Simulation summary

Q: What does DFT-r2SCAN give for Ge_Ti in a-Ti$_{42}$C$_{17}$N$_{41}$ (mean over sites) (remark: a learned potential made the glass)?
A: The QTAIM charge of Ge is 1.60 e, the atomic volume of Ge from Bader analysis is 10.2 Å³, the magnetic moment of Ge is 0.0 μ_B and the nearest-neighbour distance from Ge is 1.86 Å.

Task: estimate the HSE06-D3(BJ)//r2SCAN+rVV10 with a CCSD(T) cluster correction result for the etch step (*Si)(*SiH)SiF2 + F(g) → (*SiH)SiF3 + *Si• (F• breaking the Si-Si back bond; once the site has reacted with 1 HF) on Si(110) terminated with one H per outermost Si atom (1.25 nm² cell) (remark: not checked against measurements).
Answer: reaction energy from the separated reactants to the product -4.56 eV

Task: estimate the DFT-r2SCAN result for an O atom (neighbours Ga at 1.86 Å (which has 5 O), Ga at 1.89 Å (3 O), Ga at 1.99 Å (5 O); 3.02 Å from the defect) at an O vacancy (charge +1; the missing O was bonded to 3 Ga; nearest metals Ga at 1.9 Å, Ga at 2.0 Å, Ga at 2.5 Å, In at 3.2 Å and Ga at 3.3 Å) in amorphous indium gallium oxide with an atomic In:Ga ratio of 1:2 (remark: a learned potential made the glass; it may ionize in a larger cell; this form is never the stable one in HSE06).
Answer: s-projected atomic spin population (PAW sphere) 0.007 electrons and p-orbital spin population in the atom's PAW sphere 0.051 electrons

Q: What does DFT-r2SCAN give for the coincidence interface of Mo(110) with Ru(0001) (matched at 15:16 surface cells, rotated by 24.7°, Ru strained by 3% and 0.9%) (remark: this method missed its lab check; an idealized interface)?
A: The interfacial work of adhesion is 4.95 J/m².

Task: estimate the rev-vdW-DF2 result for one Sc atom on substrate-free monolayer 1H-TaS$_2$ with one vacant Ta site (where it lands, in a periodic sheet of 47 atoms).
Answer: work function on the side with the atom 6.14 eV

Q: What does a collision-limit estimate on ωB97M-V//PBE0-D3(BJ) give for the gas-phase reaction WCl5(OiPr) → WCl4(OiPr) + Cl (remark: not checked against measurements)?
A: The log₁₀ of the upper-bound high-pressure-limit rate coefficient in s⁻¹ at 200 °C is -4.8, the log₁₀ of the upper-bound high-pressure-limit rate coefficient in s⁻¹ at 300 °C is -1.0 and the log₁₀ of the upper-bound high-pressure-limit rate coefficient in s⁻¹ at 400 °C is 1.6.

Q: What does RPBE give for Ge [Fd-3m] (under a constant hydrostatic tension of 2 GPa, in shear on (111) along [11-2], other stresses relaxed, stress and strain counted from the hydrostatic state)?
A: The shear stress (true) at 1.4% applied shear strain is 0.48 GPa, the shear stress (true) at 3.5% applied shear strain is 1.18 GPa, the shear stress (true) at 7% applied shear strain is 2.24 GPa, the shear stress (true) at 10.5% applied shear strain is 3.15 GPa, the shear stress (true) at 14% applied shear strain is 3.84 GPa and the shear stress (true) at 17.5% applied shear strain is 4.38 GPa.

Task: estimate the r2SCAN with HSE06 band edges result for a C$_{\mathrm{Se}}$ center in ZnSe (with the pure elements as reservoirs) (remark: not checked against measurements).
Answer: defect formation enthalpy with the Fermi energy at midgap 5.51 eV and defect charge state q (E$_F$ at midgap) -1 e

Q: What does DFT-r2SCAN give for an O atom (bonded to 1 In and 2 Ga at 1.81 to 2.07 Å) in amorphous InGaZnO4 (defect-free, quenched sample 6) (remark: such values missed their lab check; a learned potential made the glass)?
A: The electric quadrupole coupling constant C_Q of the O-17 nucleus is 5.50 MHz and the quadrupolar asymmetry parameter η$_Q$ is 0.32.

Task: estimate the DFT-r2SCAN result for ZnO in the flat-layer P6_3/mmc-type hexagonal structure (planarity imposed), 4.17% of cation sites occupied by Mg (stress-free, one quasi-random Zn46Mg2O48 cell) (remark: not checked against measurements).
Answer: a-axis lattice parameter 3.422 Å and c 4.458 Å

Task: estimate the r2SCAN+rVV10 result for the etch reaction 1/2 In2O3(s) + 3 HCl(g) + NH3(g) → InCl3(NH3)(g) + 1.5 H2O(g) of bulk In2O3 [Ia-3] (remark: the last uptake includes an O atom's return to its site).
Answer: ΔE$_{overall}$ per atom removed -1.42 eV

Q: What does ωB97M(2)//PBE0-D3(BJ) give for the gas-phase reaction SnH3(OtBu) → SnH2(OtBu) + H?
A: The bond strength as the dissociation enthalpy at T = 298 K is 311.2 kJ mol⁻¹.

Task: estimate the r2SCAN+rVV10 result for the reaction Hacac → acac* + H* (by O-H scission; Hacac = acetylacetone (enol)) on Co native oxide surface model: wurtzite CoO(0001), 5.7 OH/nm², all bridging (1.40 nm² cell) (remark: this method missed its lab check on barriers; a higher saddle may lie on the way; the saddle may be that of another motion).
Answer: transition-state energy relative to the separated reactants -1.59 eV and largest barrier from a minimum on the path itself 0.08 eV

Q: What does rev-vdW-DF2 give for an adlayer of NH2 on Hf/N-terminated HfN(100) (1.03 nm² cell) (remark: not checked against measurements; the surface itself rearranges; the program warned about an electronic state)?
A: The mean energy of formation per adsorbate from NH$_3$(g) and H$_2$(g) at 12.7 per nm² is -0.89 eV, the mean energy of formation per adsorbate from NH$_3$(g) and H$_2$(g) at 13.6 per nm² is -0.71 eV and the mean energy of formation per adsorbate from NH$_3$(g) and H$_2$(g) at 14.6 per nm² is -0.51 eV.

Task: estimate the DFT-PBEsol result for the band of the rock of NH2 bonded to Al (2 modes per cell) at the reacting site before the step N-H* + SiMe3(NMe2) → N-SiMe3* + HNMe2 on AlN(10$\bar{1}$0) with all Al on-top sites singly occupied by NH$_2$ and all N on-top sites by H (0.9 nm² cell) (remark: not checked against measurements; less sure, as it couples to atoms that were held).
Answer: out-of-plane IR intensity per cell 0.9 km/mol

Q: What does rev-vdW-DF2//r2SCAN+rVV10 give for the removal of one surface atom as Ni(g) on initially unpassivated nickel (100) surface with hydrogen adsorbed to an areal density of 8.3 atoms/nm² (0.96 nm² cell) (remark: not checked against measurements; an upper bound; its electronic state is in doubt)?
A: The removal energy at the easiest site found, with any ligands taken from the surface is 5.54 eV.